Calculated properties

PBE gives a (100)-oriented slab of NbV (about 8 Å thick, with Cr for the outermost V) (remark: doubtful) a work function of 3.64 eV.
PBEsol predicts that the (001) surface plane of Hf2NbN3 (#71) (4.7 Å film) has a work function of 3.75 eV.